Calculated properties

intermetallic Ti₂W₃, (0001)-oriented slab, parent-cubic {111} orientation, thickness of about 9 Å, with replacement of the outermost titanium by tantalum by PBEsol -> work function 3.71 eV
intermetallic SrCa₂Au₃ (space group P4/mmm, #123), (110) face, thickness t = 12.9 Å by r²SCAN+SOC -> work function 2.76 eV
MnAsSe (space group P2₁/c, #14), (001) face, thickness t = 5.3 Å by HSE06 (remark: doubtful) -> work function 4.75 eV
yttrium nickel germanide Y₂NiGe, (010)-oriented slab, ca. 8 Å thick, in the ordered crystal's own setting, outermost Ni sites occupied by Pt by r²SCAN (remark: doubtful) -> work function 3.44 eV
LaPdAuIn (space group R3m), (11-20) surface, 4.7 Å film by HSE06 -> work function 2.99 eV
manganese tin selenide MnSnSe₄ (space group C2/m, #12), 2D sheet, 1 layer thick by rVV10 -> work function 5.68 eV
titanium cobalt silicide TiCo₂Si, (110)-oriented slab, about 8 Å thick, with iron in place of the outermost cobalt by r²SCAN -> work function 4.40 eV
Ti2NbMoC4 (space group R-3m), (11-20) surface, 4.6 Å film by HSE06 -> work function 4.07 eV
NbRhCuIn (space group F-43m), (110) surface, 11.1 Å film by PBEsol -> work function 4.47 eV
intermetallic NbCu₂ (space group P6₃/mmc, #194), (101̄0) face, thickness t = 4.2 Å by r²SCAN+SOC -> work function 3.92 eV
tantalum chromium aluminum carbide TaCrAlC, (101̄0)-oriented slab, ca. 8 Å thick, in the ordered crystal's own setting, outermost Al sites occupied by Si by PBEsol (remark: doubtful) -> work function 4.31 eV
TaMo2S6 (space group Cm), sheet, 2 layers by vdW-DF-cx -> work function 5.81 eV
intermetallic RuCo₅Ni (space group R3m, #160), (112̄0) face, thickness t = 5.0 Å by r²SCAN -> work function 4.41 eV
RhBi4 (space group P4/nbm), (110) surface, 19.9 Å film by HSE12s -> work function 4.03 eV
intermetallic SrPdNiGa₅ (space group Imm2, #44), (100) face, thickness t = 10.0 Å by BEEF-vdW -> work function 4.16 eV
LaCuAlSi2 (space group I-4m2), (100) surface, 8.1 Å film by PBEsol -> work function 3.83 eV
intermetallic Ir₂Co₅ (space group C2/m, #12), (001) face, thickness t = 5.6 Å by PBEsol -> work function 4.80 eV
intermetallic Ag₄Cu, (001)-oriented slab, parent-cubic {111} orientation, thickness of about 9 Å, with replacement of the outermost silver by zinc by PBEsol -> work function 4.54 eV
intermetallic BaSn₃, (0001)-oriented slab, about 8 Å thick, with lead in place of the outermost tin by rVV10 -> work function 3.84 eV
InBSb₂ (space group P3m1, #156), (112̄0) face, thickness t = 6.1 Å by BEEF-vdW -> work function 4.18 eV
lanthanum gallium antimonide La₆GaSb₂ (space group P6̄2m, #189), (101̄0) face, thickness t = 7.4 Å by r²SCAN -> work function 2.63 eV
intermetallic Sc₅Ni₄Zn (space group P4/mmm, #123), (110) face, thickness t = 8.9 Å by HSE06 -> work function 3.55 eV
yttrium scandium nitride YSc₂N (space group R3̄m, #166), (112̄0) face, thickness t = 9.7 Å by v2-sregTM -> work function 3.22 eV
Nb2WMo2S10, Re substituting for Mo (site 2 of 2) in a sheet, 1 in 4 by HSE06 -> work function 6.06 eV